Q: What does DFT (PBEsol) give for Ca2CuAuZn4Sn2 (space group Amm2)?
A: The crystal density is 6.896 g cm⁻³, the average nearest-neighbor distance ⟨d_NN⟩ is 2.642 angstrom, the unit-cell parameter a is 5.997 angstrom, the cell parameter along the b axis is 5.957 angstrom, the c-axis length is 11.32 angstrom and the mean nearest-neighbour (NN) distance of gold for a coordination number of 5 is 2.626 angstrom.

Task: estimate the DFT (r2SCAN) result for Al2NbTi3 (space group #164).
Answer: lowest zone-center optical phonon frequency (negative if imaginary) 98.94 cm^-1

Task: estimate the PBEsol+SOC result for Ir5Co3 (space group P4/mmm).
Answer: average DOS within approximately ±0.2 eV of the Fermi level 1.254 states/eV per atom, maximum local spin moment 1.206 Bohr magnetons and highest atom-resolved orbital moment m_L in absolute value 0.073 Bohr magnetons

Q: What does DFT (r2SCAN) give for Ba2NbSnO6 (space group Fm-3m) (remark: without LO-TO splitting)?
A: The highest phonon wavenumber at q = 0 (without LO–TO splitting) is 711 cm^-1.

Q: What does DFT (PBEsol) give for Hg4SSe2Te (space group #121)?
A: The mean atomic volume is 29.2 A^3/atom.

Q: What does hybrid DFT (HSE06) give for Ag2InZr (space group #216)?
A: The computed electronic band gap is 0.00 eV.

Q: What does hybrid DFT (HSE06) give for Hf3O8Si (space group #121) (remark: without LO-TO splitting)?
A: The highest phonon wavenumber at q = 0 (without LO–TO splitting) is 859 cm^-1.

Task: estimate the DFT (PBEsol) result for Ag2Al3Zn3 (space group #155) (remark: without LO-TO splitting).
Answer: highest phonon wavenumber at q = 0 (without LO–TO splitting) 368 cm^-1